DFT results

## aluminium trichloride (AlCl3), 2D sheet
HSE06 results
valence band maximum below the vacuum level: 8.92 eV

## YAgSe2 in P-3m1, (11-20) slab, 16.1 Å thick layer
LDA results
valence band maximum below the vacuum level: 5.48 eV

## ordered Mg0.25Zn0.75O in I4/mmm, (100) slab, 8.5 Å thick layer
r²SCAN results
valence band maximum below the vacuum level: 4.95 eV

## SrMn2F6 in P-31m, (10-11) slab, 14.0 Å thick layer
r²SCAN+rVV10 results
valence band maximum below the vacuum level: 5.04 eV

## Ce2S3, (001) film, about 8 Å thick, with Te for the outermost S
r²SCAN results
valence band maximum below the vacuum level: 4.25 eV

## Cu2SiSSe2 in Cmc21, (100) slab, 5.7 Å thick layer
LDA results
valence band maximum below the vacuum level: 5.22 eV

## CdHgSeTe in R3m, (11-20) surface, 8.9 Å film
HSE06 results
valence band maximum below the vacuum level: 5.79 eV

## YCuSe2 in P3m1, (11-20) slab, 4.0 Å thick layer
AM05 results
valence band maximum below the vacuum level: 5.05 eV